Simulation summary

Compound, Theory, Remark, Thermochemical threshold energy at 0 K [eV]
gas-phase dissociative electron attachment e⁻ + InMe2(iPr) → InMe2 + iPr⁻, PBE0-D3(BJ)//ωB97X-D3(BJ), not checked against measurements, 2.53